First-principles data

* Ge(110) with every top Ge atom bearing a single F, etch step (*Ge)GeF3 + F(g) → *Ge• + GeF4(g) (F• breaking the last Ge-Ge back bond; once the site has reacted with 2 F2), simulation cell with a 1.36 nm² cross-section parallel to the surface: rev-vdW-DF2//r2SCAN+rVV10 (remark: not checked against measurements; other bonds change too) ΔE (separated reactants → separated products) -3.70 eV, final-state energy before desorption, relative to the separated reactants -4.06 eV, product desorption energy 0.36 eV
* amorphous phase of InGaZnO4, reaction In-O + NH3 → In-NH2 + H-O of one molecule with one In-O bond, arithmetic mean across 3 typical bonds: r2SCAN on r2SCAN+rVV10 geometries (remark: the same calculation in r2SCAN+rVV10 missed its lab check on reaction energies; a learned potential made the glass; the search is unsure in glasses with a metal; at some sites the attacked bond doesn't fully break) E(product) − E(empty glass) − E(free molecule) 1.83 eV
* clean Ge(001)-(2×1) apart from the reaction site, reaction H* + Br* → HBr(g) (recombinative desorption) at the two atoms of one dimer (Ge-H and Sn-Br), cell cross-section 2.56 nm² parallel to the surface: RPBE//r2SCAN+rVV10 (remark: not checked against measurements; other bonds change too) reaction energy including product desorption 1.33 eV
* the reaction CH3CH* → CH3C* + H* on Al/Cu-terminated θ-CuAl2(101): optB88-vdW//rev-vdW-DF2 (remark: not checked against measurements) reaction energy at infinite separation of the adsorbed species 0.43 eV
* Nb(110) with 0.8×10¹⁴ F/cm² on its terrace, etch step *NbF4 + *F → NbF5(g) (the Nb is an adatom, and takes F from the terrace), simulation cell with a 1.23 nm² cross-section parallel to the surface: r2SCAN+rVV10 (remark: not checked against measurements; the product is barely a minimum) ΔE_rxn before desorption of the products 0.71 eV, product desorption energy 3.40 eV
* the reaction Al(C2H5)(EtCp)* → Al(EtCp)* + C2H5* on Al-terminated NiAl(100): rev-vdW-DF2 (remark: this method puts whole depositions too far uphill; an adsorbate's ring lies on the surface, and has nearly left its metal) reaction energy at infinite separation of the adsorbed species -0.41 eV
* Ti(0001) with 0.8×10¹⁴ Br/cm² on its terrace, etch step *TiBr + *Br → TiBr2(g) (the Ti is an adatom, and takes Br from the terrace), simulation cell with a 1.19 nm² cross-section parallel to the surface: r2SCAN+rVV10 (remark: not checked against measurements; other bonds change too; r2SCAN+rVV10's magnetism here may be an artefact; the open-shell product is less sure) ΔE to the separated products 4.78 eV, product desorption energy 4.78 eV, ΔE_des of the volatile product from its most stable adsorbed configuration located 4.71 eV
* amorphous Si28B6P4O75 (BPSG, 3 B : 2 P : 14 Si), reaction Si-O + HCl → Si-Cl + H-O of one molecule with one Si-O bond, one bond chosen as representative, 1.61 Å long, coordination 4 O at the attacked Si and 2 Si at the leaving O, angle at that O 150°: r2SCAN on r2SCAN+rVV10 geometries (remark: the same calculation in r2SCAN+rVV10 missed its lab check on reaction energies; the glass is a bond-switching model) E(product) − E(empty glass) − E(free molecule) 1.21 eV
* bond-breaking step O3* → O2* + O* on oxygen-precovered ruthenium (10-15), 8.9 O nm⁻², 1.35 nm² of surface per periodic cell: optB88-vdW//rev-vdW-DF2 (remark: not checked against measurements; an adsorbed state may be short-lived; it may split as it lands; the layer rearranges into a higher form than its reference, and a lower one may exist; the search may have missed a lower arrangement of the layer) reaction energy at infinite separation of the adsorbed species -2.37 eV
* amorphous phase of MgAl2O4, reaction Al-O + HF → Al-F + H-O of one molecule with one Al-O bond, minimum encountered when sampling such bonds: rev-vdW-DF2 on r2SCAN+rVV10 geometries (remark: the same calculation in r2SCAN+rVV10 missed its lab check on reaction energies; a learned potential made the glass; the search is unsure in glasses with a metal; the attacked bond doesn't fully break; includes a lasting rearrangement of the glass) E(product) − E(empty glass) − E(free molecule) -1.87 eV
* amorphous SiO2 with a surface OH concentration of 4.1 per nm², reaction O-H* + O-SnBr3* → (O)2SnBr2* + HBr (later ligand exchange; following O-H* + SnBr4 → O-SnBr3* + HBr; the grafted Sn is bonded to one O of the surface), cell cross-section 1.45 nm² parallel to the surface: HSE06-D3(BJ)//r2SCAN+rVV10 (remark: not checked against measurements; one patch of a glass that a learned potential made) reaction energy including product desorption 1.41 eV, energy of reaction to the adsorbed products (desorption not included) 0.98 eV, desorption energy of the gaseous product 0.43 eV
* Al(iPr-amd)(CH3)2* -> Al(CH3)2* + iPr-amd* on the Al-terminated (10-11) surface of Ni2Al3, iPr-amd: N,N'-diisopropylacetamidinate: optB88-vdW//rev-vdW-DF2 (remark: this method puts whole depositions too far uphill) reaction energy at infinite separation of the adsorbed species -0.17 eV
* reaction Hf(NH3)Cp2* → Hf(NH2)Cp2* + H* on Hf/N-terminated HfN(100): rev-vdW-DF2 (remark: this method puts whole depositions too far uphill) reaction energy at infinite separation of the adsorbed species -1.27 eV
* cyclo[C(CH3)(SiH)CHCHCHCH]* → cyclo[C(CH3)(Si)CHCHCHCH]* + H* on the Si-terminated ZrSi2(021) surface (axes c < a < b): r2SCAN+rVV10//rev-vdW-DF2 (remark: not checked against measurements) reaction energy at infinite separation of the adsorbed species -0.55 eV
* glassy SiO_x at x = 1.75 (Si40O70 structural model), reaction Si-O + HBr → Si-Br + H-O of one molecule with one Si-O bond, single representative bond, d(Si–O) = 1.63 Å, ∠Si–O–Si = 147°, attacked Si bonded to 3 O + 1 Si, leaving O to 2 Si: r2SCAN+rVV10 (remark: this method missed its lab check on reaction energies; the glass is a bond-switching model; the attacked bond doesn't fully break) E(product) − E(empty glass) − E(free molecule) 1.17 eV
* amorphous phase of WO3, reaction W-O + HBr → W-Br + H-O of one molecule with one W-O bond, minimum encountered when sampling such bonds: PBE0-D3(BJ) on r2SCAN+rVV10 geometries (remark: the same calculation in r2SCAN+rVV10 missed its lab check on reaction energies; a learned potential made the glass; its cells are open ones, with large voids; the search is unsure in glasses with a metal) E(product) − E(empty glass) − E(free molecule) -1.02 eV
* the reaction Ni(EtCp)2* + H* → Ni(EtCp)* + EtCpH* on Ni/Si-terminated NiSi(010) (axes b < a < c), EtCpH: 1-ethylcyclopentadiene: RPBE//rev-vdW-DF2 (remark: this method puts whole depositions too far uphill; may include a sideways shift of the top layer, which this method favours) reaction energy at infinite separation of the adsorbed species -1.69 eV
* bare (0001) surface of β-Si3N4, etch step CHF3(g) → CHF (on 1 N) + 2 F (each on 1 Si), with the surface's Si-N parted, and Si-N and Si-N formed (CHF3 breaking its C-F bond), computational cell spanning 1.50 nm² in the surface plane: RPBE//r2SCAN+rVV10 (remark: not checked against measurements; the surface is metastable, as it has a lower form) relative energy of the product (separated reactants = 0) -4.60 eV
* amorphous HfO2 surface with an F coverage of 6.7 nm⁻², etch step *HfF4 + HF(g) → *HfF4-F + H (on 1 O), where F is shared with Hf (HF splitting its H-F bond), starting geometry around one Hf atom: Hf-O bonds of 1.96, 2.03, 2.03 Å, Hf-F bonds of 2.16, 2.18, 2.25, 2.43 Å, in a cell of 1.19 nm²: RPBE//r2SCAN+rVV10 (remark: not checked against measurements; one patch of a glass that a learned potential made; one site of one small amorphous model; other bonds change too; the product isn't quite the equation's; the surface is metastable, as it has a lower form) energy of reaction, separated reactants to product -0.16 eV
* reaction HCOOH* → HCO* + OH* on Mo(321) precovered with 1.2 PhEt per nm², 1.67 nm² cell, PhEt: ethylbenzene: optB88-vdW//rev-vdW-DF2 (remark: not checked against measurements) reaction energy at infinite separation of the adsorbed species -1.76 eV
* amorphous SiOCN containing 11 atomic percent hydrogen (modeled as Si40O40N18C10H14), reaction Si-O + HCl → Si-Cl + H-O of one molecule with one Si-O bond, minimum encountered when sampling such bonds: r2SCAN on r2SCAN+rVV10 geometries (remark: the same calculation in r2SCAN+rVV10 missed its lab check on reaction energies; the glass is a bond-switching model) E(product) − E(empty glass) − E(free molecule) -0.09 eV
* reaction Al(C2H5)2(hfac)* → Al(C2H5)2* + hfac* on Al/Cu-terminated η2-CuAl(001) (axes b < c < a), hfac: hexafluoroacetylacetonate: optB88-vdW//rev-vdW-DF2 (remark: this method puts whole depositions too far uphill) reaction energy at infinite separation of the adsorbed species 0.78 eV
* amorphous phase of La2O3, reaction La-O + NH3 → La-NH2 + H-O of one molecule with one La-O bond, for one 2.55 Å bond chosen for a low-energy transition state, attacked La bonded to 6 O, leaving O bonded to 4 La at 89°, 94° and 122° to that bond: r2SCAN+rVV10 (remark: this method missed its lab check on reaction energies; a learned potential made the glass; other bonds change too; the search is unsure in glasses with a metal; the attacked bond doesn't fully break) E(product) − E(empty glass) − E(free molecule) -0.35 eV
* bond scission in adsorbed C2H2 yielding CHC* + H* on the Si/Ti-terminated (131) plane of the C54 polymorph of TiSi2 (Miller indices for a < b < c): rev-vdW-DF2 (remark: not checked against measurements) reaction energy at infinite separation of the adsorbed species 0.58 eV
* SiClI2* → SiClI* + I* on Co/Si-terminated CoSi2(110): RPBE//rev-vdW-DF2 (remark: not checked against measurements) reaction energy at infinite separation of the adsorbed species -0.24 eV
* the reaction SiBr2CH3* → CH3* + SiBr2* on Si-terminated hexagonal MoSi2(10-11): RPBE//rev-vdW-DF2 (remark: not checked against measurements) reaction energy at infinite separation of the adsorbed species -0.22 eV
* the reaction cyclo[CH(SiCl3)CHCHCHCH]* → (Cp)* + SiCl3* on Si-terminated HfSi(210) (axes b < c < a): rev-vdW-DF2 (remark: not checked against measurements) reaction energy at infinite separation of the adsorbed species -2.14 eV
* breakup of surface-bound SiClN(CH3)2 into an adsorbed SiN(CH3)2 fragment and one chlorine adatom on the scandium/silicon-terminated (010) face of ScSi (c the shortest axis, b the longest): optB88-vdW//rev-vdW-DF2 (remark: not checked against measurements) reaction energy at infinite separation of the adsorbed species -1.60 eV
* reaction (Cp)* → CHCHCHCHCH* on Al/Ru-terminated RuAl(110): rev-vdW-DF2 (remark: not checked against measurements) reaction energy at infinite separation of the adsorbed species 0.26 eV
* CHCCHCHCCH* dissociation to CHCCHCHCC* + H* at the (100) surface of rhodium: r2SCAN+rVV10//rev-vdW-DF2 (remark: not checked against measurements) reaction energy at infinite separation of the adsorbed species -0.03 eV
* Si0.5Ge0.5(100)-(2×1), with one H on each dimer atom, etch step (*Ge)(*Si)(*SiH)GeH + H(g) → (*Si)(*SiH)GeH2 + *Ge• (H• breaking the Ge-Ge back bond), at a site with one Ge that starts bonded to H at 1.54, Si at 2.40, Si at 2.46 and Ge at 2.44 Å, whose 2.44 Å bond breaks, 1.22 nm² cell: rev-vdW-DF2//r2SCAN+rVV10 (remark: not checked against measurements; one random arrangement of the alloy) relative energy of the product (separated reactants = 0) -1.07 eV
* amorphous phase of AlN, reaction Al-N + CH3OH → Al-OCH3 + H-N of one molecule with one Al-N bond, arithmetic mean across 3 typical bonds: PBE0-D3(BJ) on r2SCAN+rVV10 geometries (remark: the same calculation in r2SCAN+rVV10 missed its lab check on reaction energies; a learned potential made the glass; the search is unsure in glasses with a metal; many such bonds gave no path; at some sites the attacked bond doesn't fully break) E(product) − E(empty glass) − E(free molecule) 4.15 eV